DFT results

Co3NiO8 (R-3m), sheet, 1 layer | r²SCAN+rVV10 | cleavage energy E_cl 0.40 J/m²
Cs2N3Br (P4/mbm), (100) surface, 12.5 Å film | HSEsol | E_vac − E_VBM 5.78 eV